Simulation summary

| Compound | Space group | Theory | Remark | ΔH_f [eV/atom] |
|---|---|---|---|---|
| CaAs2 | P21/m | DFT-LDA | - | -0.80 |
| CaMgS2 | Cmcm | PET-OMAD-S+D3(BJ) (machine-learned potential) | - | -1.90 |
| BeAg2I3Br | Cm | rSCAN | doubtful: it includes the strain energy of another functional's geometry | -0.65 |
| TiPt4Al | Cmmm | DFT (PBEsol) | - | -0.81 |
| Zn3AgCu2 | P4/mmm | DFT (PBEsol) | - | -0.09 |
| NbReMo2Se8 | Pmm2 | DFT (PBEsol) | doubtful: it includes the strain energy of another functional's geometry | -0.59 |
| Ge2Si3 | R-3m | DFT-LDA | - | 0.02 |
| AgHg2LuSe2S2 | Cm | hybrid DFT (HSE06) | - | -0.77 |
| Zn2Sb2O7 | C2/m | MACE-MPA-0 (machine-learned potential) | - | -1.46 |
| ordered GeS0.5Se1.5 | P-1 | DFT (r2SCAN) | doubtful: it includes the strain energy of another functional's geometry | -0.17 |
| WCdInF6 | P312 | DFT (r2SCAN) | doubtful: the cells may be in different spin or electronic states, so their differences needn't come from the stated change | -2.08 |
| Mg2Cd2SSe2Te | Amm2 | WC | doubtful: it includes the strain energy of another functional's geometry | -0.83 |
| Ba2AuAs | Fm-3m | DFT (PBEsol) | - | -0.93 |
| BaAs2 | P21/m | hybrid DFT (HSE06) | doubtful: it includes the strain energy of another functional's geometry | -0.89 |
| Ti3P | Pm-3n | PET-MAD-S 1.6 (machine-learned potential) | - | -0.70 |
| GaAlNP | P3m1 | MS2 | doubtful: it includes the strain energy of another functional's geometry | -0.56 |
| ZrPdAl2 | Cmcm | DFT (PBEsol) | - | -0.74 |
| NaFeO6Cl | P312 | r²SCAN+rVV10 | - | -0.55 |
| LaYMo2B2N2 | P4mm | DFT (r2SCAN) | - | -0.96 |
| RbKTl2BrCl3 | Pm | hybrid DFT (HSE06) | - | -1.54 |
| CaMgGa3 | I-4m2 | DFT (PBEsol) | - | -0.40 |
| ordered Hf0.5Ti0.5B2 | Immm | optB86b-vdW | - | -1.05 |
| CaHfN2 | P4/nmm | mBEEF | - | -1.60 |
| ordered ScTe0.5Se0.5 | P63/mmc | PET-OMat-S (machine-learned potential) | - | -1.42 |